First-principles data

PbGe [F-43m, #216], (110)-oriented surface, t_film = 4.5 Å / PBE / γ_surf 0.4 J/m2
CuPt-ordered InGaSb2 [R3m], (11-20) surface, 9.1 Å film / PBE / calculated bandgap energy 0.6 eV; vs measured: bulk Ga0.5In0.5Sb (alloy, F-43m): band gap 0.43 eV